Simulation summary

[DFT (r2SCAN)] Cu3Au-type VPt₃ (remark: without LO-TO splitting): ω_max(Γ) = 188 cm⁻¹
[DFT-PBEsol] rubidium yttrium scandium sulfide Rb₂YScS₄ (P3̄m1): single-crystal elastic constant C13 = 26.87 GPa, single-crystal elastic constant C33 = 92.15 GPa, single-crystal elastic constant C44 = 28.89 GPa, Voigt-Reuss-Hill Poisson ratio ν_VRH = 0.247, longitudinal sound velocity v_l (polycrystalline) = 4.940 km/s, aggregate shear-wave velocity V_S = 2.864 km/s
[DFT (r2SCAN)] BaCu₂GeS₄ (P3₁21), +1.6% biaxial strain parallel to (0001), zero out-of-plane strain: wavenumber of the lowest-lying optical phonon at the Brillouin zone centre (negative if imaginary) = 47.54 cm⁻¹, orientationally averaged electronic relative permittivity ε_r,∞ = 7.032, isotropically averaged refractive index n(λ → ∞) = 2.652
[rVV10] Mg₂Sc₂S₂Se₃ (P3̄m1): E_form = -1.5 eV per atom
[RS-DDH] lithium thallium titanium fluoride LiTlTiF₆ (P312): computed VBM–CBM gap = 6.8 eV
[PBEsol+SOC] manganese zinc chloride MnZnCl₂ (C2/m): magnetization M = 0.0 μB/atom
[DFT (r2SCAN)] CoPdP (P4/nmm): c-axis resistivity scaling figure of merit (ρ_0λ) = 33.61 10⁻¹⁶ Ω m²
[DFT (r2SCAN)] FrRbK2OBr2 (I4mm), on the lattice of FrRbK2OI2 (remark: without LO-TO splitting): ω_max(Γ) = 280 cm⁻¹
[HISS+SOC] Ba₂SrNSb (P4/mmm): computed VBM–CBM gap = 0.6 eV
[DFT-PBEsol] NbMoB2 (Amm2): E_form = -0.7 eV per atom
[DFT-PBEsol] Ti-Mg compound TiMg₂ (P6/mmm): average DOS within approximately ±0.2 eV of the Fermi level = 1.296 states/eV per atom, average electron speed at the Fermi level = 2.225 10⁵ m/s, Hill shear modulus = 31.75 GPa, VRH Young's modulus = 80.86 GPa, single-crystal elastic constant C11 = 121.8 GPa, single-crystal elastic constant C12 = 35.94 GPa
[SevenNet-0 (machine-learned potential)] tin(IV) oxide (SnO₂) (Pnma): max. Γ phonon freq. (computed cell) = 587.5 cm⁻¹
[WC] Ce-Au-Cd compound CeAu₂Cd (Fm3̄m) (remark: doubtful: the average over energy may be far from the value at the Fermi level itself, and can even change the other way): average DOS within approximately ±0.2 eV of the Fermi level = 1.786 states/eV per atom
[hybrid DFT (HSE06)] TlSe-type In₀.₅Ga₀.₅Te (I4/mcm), (110) in-plane biaxial strain of -1%: strain energy = 1.213 meV per atom, direction-averaged in-plane stress σ_ip (positive for tension) = -0.560 GPa
[hybrid DFT (HSE06)] Ag-Cu-Zn compound AgCu₂Zn₄ (I4/mmm) (remark: doubtful: it includes the strain energy of another functional's geometry): E_form = 0.0 eV per atom
[AM05] CsRbKIrBr6 (F-43m): V/N = 35 Å³/atom
[r2SCAN+D3(BJ)] TaPt₂S₃Te₃ (Cm): density = 8.444 g/cm3, avg. NN distance r_NN = 2.477 Å, lattice constant a = 13.20 Å, lattice parameter b = 3.681 Å, unit-cell parameter c = 8.855 Å, conventional-cell β = 106.3 deg
[HSE06+D3(BJ)] W2SeS2Te (P1): K_0 = 72 GPa
[MS-PBEl] LiZnSbO4 (I-4): V/N = 15 Å³/atom
[optB86b-vdW] hafnium selenide HfSe (I4₁md): V/N = 19 Å³/atom
[SCAN] lutetium nickel borocarbide (LuNi₂B₂C) (I4/mmm), ε_[001] = +1%, uniaxial: V/N = 10 Å³/atom
[TASK] indium gallium aluminum phosphide InGaAl₂P₄ (Amm2): computed VBM–CBM gap = 2.1 eV
[DFT-PBEsol] Co-Al compound CoAl₃ (P4/mmm), at the lattice parameters of TiAl₃: in-plane ρ_0 × λ (⊥ c) = 9.474 10⁻¹⁶ Ω m², c-axis resistivity scaling figure of merit (ρ_0λ) = 9.851 10⁻¹⁶ Ω m²
[DFT (LDA)] magnesium cadmium sulfide MgCd₂S₃ (P3m1), (0001) in-plane biaxial strain of -2%: V/N = 23 Å³/atom